Simulation summary

In₂Cu₂SeS₃ (C2, no. 5) / HSE / BTE-calculated a-axis lattice thermal conductivity κL at room temperature at the HSE06 level 7.70 W/m·K / lattice contribution to the thermal conductivity along b at room temperature (Boltzmann transport, HSE06 hybrid functional) 6.25 W/m·K / c-axis κl at room temperature obtained by solving the BTE at the HSE06 level 6.66 W/m·K / mean free path above which phonons carry half of the heat at room temperature (Boltzmann transport, HSE06) 248.2 nm / average isotopically pure lattice thermal conductivity at room temperature (BTE, HSE06) 6.92 W/m·K / fractional four-phonon scattering rate Γ4/Γ_tot of heat-carrying phonons at room temperature from the HSE06 Boltzmann transport equation (BTE) 16.9 %
ilmenite-type SnCaO₃, temperature: 300, grain: 20, mass of: Ca, mass: 24.3 / Boltzmann equation in r2SCAN+rVV10, with Ca's mass set to 24.3 / direction-averaged κL (20 nm grains, 300 K, r²SCAN phonon BTE, one element's mass changed) 4.38 W/m·K
1T-ZrS₂ (P3̄m1, no. 164), temperature: 600, bands: hse06, carriers: holes, doping: 19 / r2SCAN's bands fitted to HSE06's (with spin-orbit coupling) / band gap used in the calculation (HSE06 with spin-orbit coupling) 1.66 eV
ZnCN₂ (I4̄2d, no. 122) / r2SCAN+rVV10 / magnetization M 0.00 μ_B/atom